the reaction of F⁻(aq) with the low-k SiOCH model cluster Si(OH)3-CH3 that breaks the Si–C bond (1 further explicit water, etchant at 1 mol/L, associative path) was studied in PBE0-D3(BJ)/SMD//B3LYP-D4 (remark: this method missed its lab check; with so few waters the separated reactants lie too high, so the etchant seems too reactive), where its ΔG(separated reactants → reactant complex) at 25 °C equals -13.8 kJ mol⁻¹, its ΔG of TS1 for Si-F bond formation at 25 °C with respect to the separate reactants equals 21.3 kJ mol⁻¹, its Gibbs free energy change for forming the intermediate adduct from the separated reactants at 25 °C equals 15.5 kJ mol⁻¹, its ΔG‡ of TS2 for Si–C cleavage with 2 H transfers at 25 °C, measured from the separated reactants equals 125.5 kJ mol⁻¹ and its Gibbs free energy of the product complex relative to the separated reactants at 25 °C equals -82.0 kJ mol⁻¹.